| crystal | symmetry | theory | mean phonon frequency [cm-1] | Debye temperature of the mean phonon frequency [K] | widest phonon gap [cm-1] | zero point energy [meV/atom] | isochoric specific heat at 298 K [J/(g K)] |
|---|---|---|---|---|---|---|---|
| MgSn₃Se₄ | #166 | r²SCAN+rVV10 | 103 | 198 | 0 | 19.2 | 0.280 |